First-principles data

We ran scalar-relativistic r2SCAN on a two-atom system of uncharged Ar and Sn in free space (lowest electronic state found, positive when Sn carries the partial positive charge) and found that its dipole moment (2 Å apart) is -3.70 D, its dipole moment (2.2 Å apart) is -3.01 D, its dipole moment (2.4 Å apart) is -2.36 D, its dipole moment (2.6 Å apart) is -1.80 D, its dipole moment (2.8 Å apart) is -1.34 D and its dipole moment (3 Å apart) is -0.98 D.
We ran rev-vdW-DF2 on gaseous GaC8H20NO, the monomer of Ga2(C6H14NO)2(Me)4 (C6H14NO has SMILES CNCC(C)(C)C[O-]) (from the crystal with space group P21/c, 2 formula units per primitive cell, hypothetical packing copied from the Al analogue) and found that its dipole moment is 4.53 D.
We ran ωB97M-V without VV10//ωB97X-D3(BJ) on gaseous Si(NEt2)2 (name: bis(diethylamido)silicon) and found that its dipole moment is 1.91 D.
When a two-atom system of uncharged C and Ta in free space (lowest electronic state found, positive when Ta carries the partial positive charge) is calculated with scalar-relativistic r2SCAN, the dipole moment (1.1 Å apart) is 0.65 D, the dipole moment (1.2 Å apart) is 1.27 D, the dipole moment (1.3 Å apart) is 2.02 D, the dipole moment (1.4 Å apart) is 2.75 D and the dipole moment (1.5 Å apart) is 3.19 D.
When gaseous MoO(NH2NH)(OH)F2 is calculated with ωB97X-D3(BJ), the dipole moment is 5.82 D.
We ran ωB97M-V without VV10//ωB97X-D3(BJ) on gaseous RuCpCl(CO) (name: carbonylchloro(cyclopentadienyl)ruthenium) and found that its dipole moment is 5.21 D.
We ran PBE0-D3(BJ) on gaseous Hf(NMe2)3(OSiH3) and found that its dipole moment is 1.53 D, its HOMO energy is -6.12 eV, its computed HOMO-LUMO gap is 5.74 eV, its zero-point energy is 715.7 kJ/mol, its standard entropy at 298 K is 620 J/(mol K) and its harmonic wavenumber of the strongest infrared band is 2970 cm-1.
When gaseous Ti(NH2NH)I3 is calculated with ωB97X-D3(BJ), the dipole moment is 5.54 D.
We ran ωB97M-V without VV10//ωB97X-D3(BJ) on gaseous CFClI2 (name: chlorofluorodiiodomethane) and found that its dipole moment is 0.81 D.
When a two-atom system of uncharged Mn and Se in free space (lowest electronic state found, positive when Se carries the partial positive charge) is calculated with scalar-relativistic r2SCAN, the dipole moment (0.6 Å apart) is 2.53 D, the dipole moment (0.7 Å apart) is 1.54 D, the dipole moment (0.8 Å apart) is 1.19 D, the dipole moment (0.9 Å apart) is 0.36 D, the dipole moment (1 Å apart) is -0.35 D and the dipole moment (1.1 Å apart) is 0.56 D.
We ran ωB97M-V without VV10//ωB97X-D3(BJ) on gaseous RhCp(NMe3) (name: (cyclopentadienyl)(trimethylamine)rhodium) and found that its dipole moment is 4.62 D.
When a two-atom system of uncharged Nb and La in free space (lowest electronic state found, positive when La carries the partial positive charge) is calculated with scalar-relativistic r2SCAN, the dipole moment (0.8 Å apart) is 2.54 D, the dipole moment (0.9 Å apart) is 3.98 D, the dipole moment (1 Å apart) is 4.31 D, the dipole moment (1.1 Å apart) is 3.13 D, the dipole moment (1.2 Å apart) is 1.32 D and the dipole moment (1.3 Å apart) is 0.89 D.
When gaseous Fe(CO)4 is calculated with PBE0-D3(BJ) (remark: a ground state's spin is unsure), the dipole moment is 1.11 D, the HOMO energy is -6.86 eV, the computed HOMO-LUMO gap is 3.75 eV, the zero-point energy is 85.5 kJ/mol, the standard entropy at 298 K is 413 J/(mol K) and the harmonic wavenumber of the strongest infrared band is 2106 cm-1.
When a two-atom system of uncharged Br and Y in free space (lowest electronic state found, positive when Y carries the partial positive charge) is calculated with scalar-relativistic r2SCAN, the dipole moment (0.3 Å apart) is -1.56 D, the dipole moment (0.35 Å apart) is -1.50 D, the dipole moment (0.4 Å apart) is 0.74 D, the dipole moment (0.45 Å apart) is 0.42 D, the dipole moment (0.5 Å apart) is 1.99 D and the dipole moment (0.6 Å apart) is 1.51 D.
We ran ωB97X-D3(BJ) on gaseous Co(SiH3)(acac) (acac: acetylacetonate) and found that its dipole moment is 5.49 D.
When gaseous Li(dmap) (dmap: 1-dimethylamino-2-propoxo) is calculated with PBE0-D3(BJ), the dipole moment is 5.51 D, the HOMO energy is -5.41 eV, the computed HOMO-LUMO gap is 4.78 eV, the zero-point energy is 452.7 kJ/mol, the standard entropy at 298 K is 387 J/(mol K) and the harmonic wavenumber of the strongest infrared band is 2826 cm-1.
We ran ωB97M-V without VV10//ωB97X-D3(BJ) on gaseous CoMe(CO) (name: carbonyl(methyl)cobalt) and found that its dipole moment is 1.89 D.
We ran ωB97M-V without VV10//ωB97X-D3(BJ) on gaseous CrF3 (name: chromium trifluoride) and found that its dipole moment is 0.01 D.
When gaseous Ru(acac)3 (acac: acetylacetonato) is calculated with PBE0-D3(BJ), the dipole moment is 0.67 D, the HOMO energy is -5.44 eV, the computed HOMO-LUMO gap is 3.17 eV, the zero-point energy is 894.8 kJ/mol, the standard entropy at 298 K is 703 J/(mol K) and the harmonic wavenumber of the strongest infrared band is 1629 cm-1.
When gaseous Rh(chd) (name: (1,3-cyclohexadiene)rhodium) is calculated with ωB97M-V without VV10//ωB97X-D3(BJ), the dipole moment is 0.84 D.
When an isolated pair of neutral Mn and Ge atoms (lowest electronic state found, positive if the Ge end is positive) is calculated with scalar-relativistic r2SCAN, the dipole moment (1.2 Å apart) is 0.77 D, the dipole moment (1.3 Å apart) is 0.34 D, the dipole moment (1.4 Å apart) is -0.27 D, the dipole moment (1.5 Å apart) is -1.14 D, the dipole moment (1.6 Å apart) is -1.53 D and the dipole moment (1.8 Å apart) is -2.06 D.
We ran PBE0-D3(BJ) on gaseous CHCF and found that its dipole moment is 0.57 D, its HOMO energy is -8.33 eV, its computed HOMO-LUMO gap is 8.15 eV, its zero-point energy is 54.1 kJ/mol and its standard entropy at 298 K is 229 J/(mol K).
When a two-atom system of uncharged Se and Rh in free space (lowest electronic state found, positive when Rh carries the partial positive charge) is calculated with scalar-relativistic r2SCAN, the dipole moment (0.3 Å apart) is -0.56 D, the dipole moment (0.35 Å apart) is -1.73 D, the dipole moment (0.4 Å apart) is 0.22 D, the dipole moment (0.45 Å apart) is -0.32 D, the dipole moment (0.5 Å apart) is -1.65 D and the dipole moment (0.6 Å apart) is -1.77 D.
We ran scalar-relativistic r2SCAN on an isolated pair of neutral He and Tc atoms (lowest electronic state found, positive if the Tc end is positive) and found that its dipole moment (1.3 Å apart) is 0.70 D, its dipole moment (1.4 Å apart) is 0.59 D, its dipole moment (1.5 Å apart) is 0.49 D, its dipole moment (1.6 Å apart) is -2.43 D, its dipole moment (1.8 Å apart) is -1.99 D and its dipole moment (2 Å apart) is -1.76 D.